We ran HSE03 on GeSSe (Pc) (remark: doubtful: it includes the strain energy of another functional's geometry) and found that its E − E(I212121 ordering) is 0.714 meV per atom.